Within r2SCAN, an Al-site vacancy (V(Al)) in sapphire (aluminum(III) oxide) (net spin 2 μB at charge +1 and 3 μB at charge 0, in a metastable form at charge 0) (remark: the spin is unsure; a lower electronic state was found; one charge would lose its carrier to a band; such energies were too low in their lab check) is found to have a vertical luminescence energy for conduction-band electron capture, initial defect charge +1 of 2.84 eV and a Franck-Condon photoionization energy for hole release from charge +1 of 4.31 eV.